First-principles data

Task: estimate the DD-r²SCAN result for As_Hf in monoclinic hafnium oxide (N↑ − N↓ equivalent to 1 μB at q = 0 and 0 μB at q = -1) (remark: one charge is never the lowest (negative U); such values missed their lab check).
Answer: emission width at 0 K (electron capture at charge 0) 0.62 eV